According to HSE06 ΔSCF on r2SCAN+rVV10 geometries, a C atom (in C11H10Co2O5; bonded to 3 H and C; one of 3 alike) of the adsorbed product of the step CCTBA → CO* + C11H10Co2O5* (CCTBA dissociates at its Co-C bond) on bare (0001) surface of α-Al2O3 (coverage 0.73 per nm²) (remark: its lab check passed, but had no case like this; the product may have lower forms) has a C 1s BE (vs. E_vac of the adsorbate-free surface, one-point calibration to experiment) of 289.81 eV.